{"formula": "low-density amorphous structure of InGaZnO₄ at 4.75 grams per cubic centimetre", "case": "In atom (bonded to 5 O at 2.08 to 2.31 Å), defect-free, quenched sample 4", "xc": "HSE06 on r²SCAN geometries", "remark": "such values missed their lab check, which had only other elements; a learned potential made the glass", "C_Q(¹¹⁵In) [MHz]": 302}